First-principles data

chalcopyrite copper indium telluride; r2SCAN+rVV10; calculated density: 6.04 g/cm^3; decomposition energy (negative if stable): -27 meV atom⁻¹; atomization energy per atom: 3.28 eV atom⁻¹ [observed: density 6.1 g/cm³ (chalcopyrite), cohesive energy 2.78 eV per atom (mass spectrometry)]
Ga2GeTe [I-42d]; HSE06; calculated band-gap energy: 1.12 eV